DFT results

| formula | system | method | remark | electron-impact ionisation rate coefficient for Maxwellian electrons at kT = 2 eV [m³/s] | electron-impact ionisation rate coefficient for Maxwellian electrons at kT = 3 eV [m³/s] | electron-impact ionisation rate coefficient for Maxwellian electrons at kT = 5 eV [m³/s] | electron-impact ionisation rate coefficient for Maxwellian electrons at kT = 10 eV [m³/s] |
|---|---|---|---|---|---|---|---|
| gaseous CuCl(C2H4) | name: chloro(ethylene)copper | binary-encounter-Bethe (BEB) theory on Hartree-Fock orbitals with an ωB97M-V threshold | not checked against measurements; Hartree-Fock's electronic state may differ from DFT's | 3.6e-16 | 2.6e-15 | 1.5e-14 | 7.4e-14 |
| gaseous BH(NH2)2 | name: diaminoborane | binary-encounter-Bethe (BEB) theory on Hartree-Fock orbitals with an ωB97M-V threshold | not checked against measurements | 1.8e-16 | 1.4e-15 | 9.1e-15 | 4.8e-14 |
| gaseous LaMe2(OH) | name: hydroxodimethyllanthanum | binary-encounter-Bethe (BEB) theory on Hartree-Fock orbitals with an ωB97M-V threshold | not checked against measurements; Hartree-Fock's electronic state may differ from DFT's | 8.2e-16 | 5e-15 | 2.6e-14 | 1.1e-13 |
| gaseous FeI | name: iron monoiodide | binary-encounter-Bethe (BEB) theory on Hartree-Fock orbitals with an ωB97M-V threshold | not checked against measurements; Hartree-Fock's electronic state may differ from DFT's; a ground state's spin is unsure | 9.2e-16 | 5.3e-15 | 2.5e-14 | 9.5e-14 |
| gaseous SCl2 | name: sulfur dichloride | binary-encounter-Bethe (BEB) theory on Hartree-Fock orbitals with an ωB97M-V threshold | not checked against measurements | 2.4e-16 | 2e-15 | 1.3e-14 | 6.7e-14 |
| gaseous GaMe2(CH2SiMe3) | name: dimethyl(trimethylsilylmethyl)gallium | binary-encounter-Bethe (BEB) theory on Hartree-Fock orbitals with an ωB97M-V threshold | not checked against measurements | 5e-16 | 4.2e-15 | 2.9e-14 | 1.6e-13 |
| gaseous BMe(NH2) | name: amido(methyl)boron | binary-encounter-Bethe (BEB) theory on Hartree-Fock orbitals with an ωB97M-V threshold | not checked against measurements | 4.7e-16 | 2.5e-15 | 1.2e-14 | 5.6e-14 |
| gaseous AlH2(NEtMe) | name: (ethylmethylamido)dihydridoaluminium | binary-encounter-Bethe (BEB) theory on Hartree-Fock orbitals with an ωB97M-V threshold | not checked against measurements | 4.3e-16 | 3.1e-15 | 1.9e-14 | 9.9e-14 |
| gaseous InMe3(CO) | name: carbonyltrimethylindium | binary-encounter-Bethe (BEB) theory on Hartree-Fock orbitals with an ωB97M-V threshold | not checked against measurements | 5.5e-16 | 3.8e-15 | 2.2e-14 | 1.1e-13 |
| gaseous MoO2Cl2(OMe2) | name: dichloro(dimethyl ether)dioxomolybdenum | binary-encounter-Bethe (BEB) theory on Hartree-Fock orbitals with an ωB97M-V threshold | not checked against measurements; Hartree-Fock's electronic state may differ from DFT's | 1.7e-16 | 1.9e-15 | 1.7e-14 | 1e-13 |
| gaseous IrClBr | name: bromochloroiridium | binary-encounter-Bethe (BEB) theory on Hartree-Fock orbitals with an ωB97M-V threshold | not checked against measurements; Hartree-Fock's electronic state may differ from DFT's | 2.3e-16 | 2.2e-15 | 1.5e-14 | 8.2e-14 |
| gaseous Co(NO) | name: nitrosylcobalt | binary-encounter-Bethe (BEB) theory on Hartree-Fock orbitals with an ωB97M-V threshold | not checked against measurements; its ionization threshold is unsure; Hartree-Fock's electronic state may differ from DFT's; a ground state's spin is unsure; spin-contaminated; lacks the spin-orbit correction | 3.8e-16 | 2.2e-15 | 1e-14 | 4.5e-14 |
| gaseous ZrH3(SH) | name: trihydrido(sulfanyl)zirconium | binary-encounter-Bethe (BEB) theory on Hartree-Fock orbitals with an ωB97M-V threshold | not checked against measurements; Hartree-Fock's electronic state may differ from DFT's | 2.8e-16 | 2.5e-15 | 1.6e-14 | 7.9e-14 |
| gaseous Mg(CF3)2 | name: bis(trifluoromethyl)magnesium | binary-encounter-Bethe (BEB) theory on Hartree-Fock orbitals with an ωB97M-V threshold | not checked against measurements | 6.9e-17 | 6.9e-16 | 6e-15 | 4.4e-14 |
| gaseous ZnMe(Me-amd) | name: (N,N'-dimethylacetamidinato)(methyl)zinc | binary-encounter-Bethe (BEB) theory on Hartree-Fock orbitals with an ωB97M-V threshold | not checked against measurements | 7.4e-16 | 4.6e-15 | 2.7e-14 | 1.3e-13 |
| gaseous CH2F | name: fluoromethyl radical | binary-encounter-Bethe (BEB) theory on Hartree-Fock orbitals with an ωB97M-V threshold | not checked against measurements | 7.1e-17 | 5.1e-16 | 3.2e-15 | 1.9e-14 |
| gaseous Ir(dmae) | name: (2-dimethylaminoethoxo)iridium | binary-encounter-Bethe (BEB) theory on Hartree-Fock orbitals with an ωB97M-V threshold | not checked against measurements; Hartree-Fock's electronic state may differ from DFT's | 2.1e-15 | 9.6e-15 | 4.2e-14 | 1.7e-13 |
| gaseous ZnF(OH) | name: fluoro(hydroxo)zinc | binary-encounter-Bethe (BEB) theory on Hartree-Fock orbitals with an ωB97M-V threshold | not checked against measurements | 3.9e-17 | 4.4e-16 | 3.9e-15 | 2.6e-14 |
| gaseous TaBr2 | name: tantalum dibromide | binary-encounter-Bethe (BEB) theory on Hartree-Fock orbitals with an ωB97M-V threshold | not checked against measurements; Hartree-Fock's electronic state may differ from DFT's; a ground state's spin is unsure | 9.2e-16 | 5.6e-15 | 2.9e-14 | 1.2e-13 |
| gaseous Ru(allyl)I(CO)3 | name: (allyl)tricarbonyliodoruthenium | binary-encounter-Bethe (BEB) theory on Hartree-Fock orbitals with an ωB97M-V threshold | not checked against measurements; Hartree-Fock's electronic state may differ from DFT's | 1.4e-15 | 8.2e-15 | 4.1e-14 | 1.8e-13 |
| gaseous GaMe2(tBu) | name: (tert-butyl)dimethylgallium | binary-encounter-Bethe (BEB) theory on Hartree-Fock orbitals with an ωB97M-V threshold | not checked against measurements | 5e-16 | 3.8e-15 | 2.5e-14 | 1.3e-13 |
| gaseous BeCl | name: beryllium monochloride | binary-encounter-Bethe (BEB) theory on Hartree-Fock orbitals with an ωB97M-V threshold | not checked against measurements | 2.7e-16 | 1.8e-15 | 9.9e-15 | 4.4e-14 |
| gaseous SiF2 | name: silicon difluoride | binary-encounter-Bethe (BEB) theory on Hartree-Fock orbitals with an ωB97M-V threshold | not checked against measurements | 6.3e-17 | 5.7e-16 | 4.1e-15 | 2.4e-14 |
| gaseous InMe2(NEtMe) | name: (ethylmethylamido)dimethylindium | binary-encounter-Bethe (BEB) theory on Hartree-Fock orbitals with an ωB97M-V threshold | not checked against measurements | 8.4e-16 | 5.2e-15 | 2.9e-14 | 1.4e-13 |